First-principles data

Within PBEsol, RbKNaSb (space group P63mc) is found to have a single-crystal elastic constant C13 of 7.14 GPa, a single-crystal elastic constant C33 of 23.58 GPa, a single-crystal elastic constant C44 of 7.65 GPa, a Poisson's ratio (Voigt–Reuss–Hill average) of 0.239, a longitudinal sound speed in the polycrystalline material of 3.028 km/s and a polycrystalline shear wave velocity of 1.773 km/s. Within HSE06, hexagonal Pd2Ge (space group P6_3/mmc) (with the lattice vectors of Pd2Sn) is found to have a computed band-gap energy of 0.00 eV. Within PBEsol, tetragonal CoNi4Ag3 (space group P4mm) (biaxially strained by -1.5% in the (100) plane) is found to have a D(E) averaged from about 0.2 eV below to about 0.2 eV above EF of 1.066 states/eV per atom, a spin polarization near the Fermi level of -65.82 %, a largest local spin magnetic moment μ_spin of 1.764 Bohr magnetons, an energy difference ΔE with respect to the unstrained lattice of 3.588 meV atom⁻¹ and a mean in-plane stress σ∥ (positive = tensile) of -3.080 GPa. Within MACE-MPA-0 (machine-learned potential), tetragonal ScMn2Ga4 (space group I4/mmm) is found to have a single-crystal elastic constant C44 of 44.65 GPa, a Poisson's ratio (Voigt–Reuss–Hill average) of 0.215, a longitudinal sound speed in the polycrystalline material of 4.815 km/s, a polycrystalline shear wave velocity of 2.902 km/s and a ΘD (elastic) of 383.9 K. Within r²SCAN, cubic MnRhZn6 (space group Fm-3m) is found to have a unit-cell parameter a of 7.587 Å, a calculated density of 8.367 g/cm³ and a mean distance to the closest neighbouring atom of 2.682 Å. monoclinic Hf2Ti2Si3 (space group C2/m) was studied in MACE-MPA-0 (machine-learned potential), where its average volume per atom equals 16.5 A^3/atom. Within HSE06, tetragonal triiron boride (space group I-42m) (biaxially strained by -1.2% in the (100) plane) is found to have a computed band-gap energy of 0.00 eV. scheelite-type barium tungstate (space group I4_1/a) (biaxially strained by -2.25% in the (001) plane) was studied in HSE06@PBE, where its computed band-gap energy equals 6.51 eV. Within r²SCAN, orthorhombic PbSn2HgSe4 (space group Imma) (Imma chemical order, 46% hetero-pairs) is found to have an average volume per atom of 26.9 A^3/atom. Within PBEsol, cubic CaMgCo4 (space group F-43m) (+1.5% [001] uniaxial strain, lateral dimensions fixed) is found to have a D(E) averaged from about 0.2 eV below to about 0.2 eV above EF of 1.220 states/eV per atom, a spin polarization near the Fermi level of -74.97 %, a largest local spin magnetic moment μ_spin of 1.495 Bohr magnetons, a magnetocrystalline anisotropy per atom (positive favours an easy axis over an easy plane) of 0.017 meV atom⁻¹, a Ku of 0.192 MJ/m³ and an atomic orbital magnetic moment (most magnetic element) of 0.098 Bohr magnetons. Within PBEsol, Ti3RuCoCu (space group I4/mmm) (I4/mmm order with 80% unlike pairs) is found to have a D(E) averaged from about 0.4 eV below to about 0.4 eV above EF of 0.930 states/eV per atom, a spin polarization near the Fermi level of 9.41 %, a largest local spin magnetic moment μ_spin of 0.584 Bohr magnetons and a relative energy vs. P4mm ordering of 9.249 meV atom⁻¹. Within PBEsol+DMFT, rhombohedral CuFe3Ni3 (space group R3m) is found to have a maximum long-time d-shell magnetic moment in the paramagnetic phase of 1.897 Bohr magnetons and a max. instantaneous d moment of 2.420 Bohr magnetons. trigonal Mo2VSe2Te4 (space group P3m1) (biaxially strained by -1% in the (0001) plane) was studied in rev-vdW-DF2, where its average volume per atom equals 23.9 A^3/atom. rhombohedral In7Te10 (space group R32) (biaxially strained by +0.75% in the (0001) plane) was studied in HSE06, where its computed band-gap energy equals 1.75 eV. Within r²SCAN+D3(BJ), monoclinic Hf2NbS5Te (space group Cm) (uniaxial strain ∥ [100]: -1.5%) is found to have an average volume per atom of 22.5 A^3/atom. HfPtSe3Te (space group Cm) (at 1.5 GPa) was studied in LDA, where its D(E) averaged from about 0.2 eV below to about 0.2 eV above EF equals 0.258 states/eV per atom.